DFT results

[r2SCAN] Mg2Rh4GaSn intermetallic (space group P4/mmm, tetragonal): B0 = 170 GPa
[r2SCAN+rVV10] Ag2ZnBr2Cl2 (space group Pmn21): EFG tensor eigenvalue Vzz for Br = -15.7 ×10²¹ V/m², asymmetry parameter of the electric field gradient at Br = 0.75, absolute value of eQV_zz/h at the bromine nucleus = 118 MHz, highest-frequency Br NQR line = 64.0 MHz
[r2SCAN] palladium rhodium selenide (PdRh2Se4) (space group C2/m, monoclinic): real dielectric function ε1(633 nm) = -0.26, optical dielectric constant (imaginary part, 633 nm) = 20
[r2SCAN+rVV10] barium indium lead hydride (BaInPbH) (space group P3m1, trigonal): EFG tensor eigenvalue Vzz for Ba = 4.77 ×10²¹ V/m², asymmetry parameter of the electric field gradient at Ba = 0.00, absolute value of eQV_zz/h at the barium nucleus = 27.2 MHz, highest-frequency Ba NQR line = 13.6 MHz, EFG tensor eigenvalue Vzz for In = 4.94 ×10²¹ V/m², asymmetry parameter of the electric field gradient at In = 0.00
[r2SCAN] Zr5Bi (space group Cmmm): Zr 4d PDOS per atom integrated over occupied states = 3.1, band center ε_4d − EF of occupied Zr states = -1.43 eV, Bi 6s PDOS per atom integrated over occupied states = 1.6, band center ε_6s − EF of occupied Bi states = -11.87 eV, Bi 6p PDOS per atom integrated over occupied states = 3.6, band center ε_6p − EF of occupied Bi states = -3.74 eV
[r2SCAN] TaNbPt14 intermetallic (space group P4/mmm, tetragonal): Ta–Pt nearest-neighbor distance = 2.75 Å, Nb–Pt nearest-neighbor distance = 2.76 Å, Pt–Pt nearest-neighbor distance = 2.76 Å
[r2SCAN+rVV10 shifted to the HSE06 gap] Nb(PF6)F4 (space group P-1, triclinic): n∞ = 1.48, high-frequency relative permittivity = 2.20, RI at 589 nm = 1.49, birefringence Δn at long wavelengths = 0.037, birefringence (λ = 589 nm) = 0.039, Abbe's number = 69
[r2SCAN] CaTiRh (space group P4/nmm): average Bader volume per Ca atom = 16.5 Å3, average Bader volume per Ti atom = 12.0 Å3, average Bader volume per Rh atom = 38.3 Å3